First-principles data

According to hybrid DFT (HSE06), a Hf atom occupying an Al lattice site adjacent to a Hf atom occupying an Al lattice site in corundum (aluminum(III) oxide) (charge -1, spin 1/2, about Ci symmetry, nucleus: Al with 6 O at 1.84 to 2.00 Å, 2.91 Å from the atom with the most spin, mean of 2 alike) (remark: the isotropic part lacks core polarization) has a principal ²⁷Al hyperfine value (smallest in size) of 8.53 MHz, a principal ²⁷Al hyperfine value (middle in size) of 8.92 MHz and a principal ²⁷Al hyperfine value (largest in size) of 9.88 MHz.